[r2SCAN] In3Al2GaSe6, sheet, +2.25% uniaxial strain along a shortest lattice vector (remark: doubtful): ionisation energy = 6.4 eV
[revPBE] BaAlAsO3F2 (P-62c) (remark: doubtful: it includes the strain energy of another functional's geometry): ΔHf = -2.3 eV/atom
[LDA] TaSe2 (R-3m): density of states within about 0.2 eV of the Fermi energy = 0.531 states/eV per atom, avg. Fermi velocity vF = 5.295 10⁵ m/s
[rVV10] SnO (stannous oxide) (P6_3mc): relative energy vs. the Cmce polymorph = 266.6 meV atom⁻¹
[PBEsol] Cd4MnSe5 (R3m), at 2 GPa: maximum local spin moment = 4.261 μB
[WC] Bi2CaMg2 (P-3m1), lattice fixed to that of CaMg2Sb2: computed band gap Eg = 0.7 eV
[GFN1-xTB (tight binding)] CdPb3SeTe3 (Amm2), under +3.6% shear between [010] and [100]: strain energy = 1.563 meV atom⁻¹, shear component of the stress tensor = 0.484 GPa
[PET-OMat-S (machine-learned potential)] IrMoRu5W (Amm2), under +2.4% shear between [100] and [001]: strain energy = 3.492 meV atom⁻¹, shear component of the stress tensor = 3.276 GPa
[PBE] C5Hf2NbTa2 (Imm2), under +0.75% shear between [100] and [001]: avg. NN distance rNN = 2.245 Å, smallest first-neighbour distance of carbon = 2.226 Å, longest C bond length in the first coordination shell = 2.337 Å
[PBE] Al5As3P2 (R3m): ΔHf = -0.5 eV/atom
[LDA] CaGeSb2Zn (P-6m2), lattice fixed to that of CaZnGeAs2: computed band gap Eg = 0.0 eV
[PBEsol] PbRuAs2 (R3m), at 4 GPa: a = 4.024 Å, c lattice constant = 20.21 Å, density = 8.055 g/cm^3, avg. NN distance rNN = 2.424 Å
[HSE06@PBE] Ca2In2O5 (Ima2), under biaxial strain of -0.5% in the (001) plane: computed lowest direct bandgap = 2.289 eV
[PBE] BaBiSr (Imm2): a = 5.257 Å, length of lattice vector b = 5.303 Å, c lattice constant = 18.70 Å, density = 5.529 g/cm^3, avg. NN distance rNN = 3.538 Å
[r2SCAN] MoS2Se2W, freestanding sheet, +0.8% uniaxial strain along the shortest lattice vector: ionisation energy = 5.7 eV
[revPBE] N5Ti4Zr (I4/m): density of states within about 0.2 eV of the Fermi energy = 0.424 states/eV per atom
[r2SCAN] Mo2Se3Te, sheet: computed band gap Eg = 1.4 eV
[PET-MAD-S 1.6 (machine-learned potential)] Ag4GaLa2Zn (R-3m): ΔHf = -0.2 eV/atom
[PBEsol] Cu2GaN2I (I-4m2): mean atomic volume = 13 Å3/atom
[PBEsol] Bi2FeO6Sc (R3), uniaxially strained by +0.75% along [0001] (remark: not the ground state): mean transverse normal strain = -0.126 %
[vdW-DF-C09] CdHfMoO6 (P312): me* = 1.27 m_e
[AM05] AlGa2In3Sb6 (C2) (remark: doubtful: it includes the strain energy of another functional's geometry): ΔHf = -0.1 eV/atom
[PBEsol] Co2Ni (Cm): ΔHf = 0.0 eV/atom
[r2SCAN] Al2Ge2Y (P-3m1): density of states within about 0.2 eV of the Fermi energy = 0.292 states/eV per atom